Simulation summary

ordered Ta₀.₅Nb₀.₅P [Imm2] by DFT-PBE -> mean atomic volume 16.0 Å³ per atom
ordered Hf₀.₂₅Ti₀.₇₅O₂ [Immm], +0.75% [010] uniaxial strain by GFN1-xTB (tight binding) -> mean atomic volume 9.8 Å³ per atom
Cr1 Ga1 Mn2 N1 [P4/mmm] by DFT (LDA) -> mean atomic volume 10.2 Å³ per atom
CuZr [Pm-3m], +1.5% biaxial strain in the (111) plane by EAM (force field) -> mean atomic volume 17.1 Å³ per atom